Simulation summary

- Sn3HfZr2O9 (Cmmm): GGA-PBE (remark: doubtful: it includes the strain energy of another functional's geometry) ΔEf -2.37 eV atom⁻¹
- HfSi4C5 (I-4): SevenNet-l3i5 (machine-learned potential) ΔEf -0.23 eV atom⁻¹
- Cd4Pb2S3Se3 (P3m1, #156): rSCAN (remark: doubtful: it includes the strain energy of another functional's geometry) ΔEf -0.64 eV atom⁻¹
- Ni2GeTi (Pmmn): GGA-PBEsol ΔEf -0.53 eV atom⁻¹
- clinocervantite (antimony(III,V) oxide): PBE+D3 (remark: doubtful: it includes the strain energy of another functional's geometry) ΔEf -1.34 eV atom⁻¹ [measured: Sb2O4 (phase not stated): formation enthalpy = -907.5 kJ/mol (298 K)]
- AuIn (R-3m, #166): revPBE (remark: doubtful: it includes the strain energy of another functional's geometry) ΔEf -0.14 eV atom⁻¹ [measured: AuIn (phase not stated): formation enthalpy = -10.8 kcal/mol (298.15 K)]
- Ca3VCAs2 (P-6m2, #187): GGA-PBEsol ΔEf -0.26 eV atom⁻¹
- Nd2Ni2Cd (P4/mbm, #127): GGA-PBE ΔEf -0.36 eV atom⁻¹